DFT results

## C₁₄H₁₃N₅O₅ [P1̄]
r²SCAN+rVV10 with HSE06 band edges results
n type limit below conduction band: 0.90 eV

## BiInS₃ [Pnma]
r²SCAN+rVV10 with HSE06 band edges results
n type limit below conduction band: -0.08 eV